Calculated properties

crystal  system  functional  result
hexagonal gallium(III) nitride  Mn-for-Ga substitution, charge +1, spin 3/2, about Cs symmetry, nucleus: Ga with 4 N at 1.93 to 2.02 Å, 3.18 Å from the atom with the most spin  DFT-HSE06  quadrupole coupling eQVzz/h of ⁶⁹Ga 22.6 MHz; field-gradient asymmetry η 0.05; net spin on the atom (in its Voronoi cell) 0.005 electrons; net s spin on the atom (in its PAW sphere) 0.003 electrons; net p spin on the atom (in its PAW sphere) 0.004 electrons; net d spin on the atom (in its PAW sphere) -0.001 electrons
β-gallium(III) oxide  complex formed by an Al-for-Ga substitution and a Li-for-Ga substitution, charge -1, spin 1/2, on the Ga site with 4 O at a mean 1.84 Å and the Ga site with 6 O at a mean 2.00 Å, about C1 symmetry, nucleus: Ga with 6 O at 1.92 to 2.09 Å, 2.01 Å from the atom with the most spin  PBEsol on HSE06 geometries  quadrupole coupling eQVzz/h of ⁶⁹Ga 10.6 MHz; net spin on the atom (in its Voronoi cell) -0.005 electrons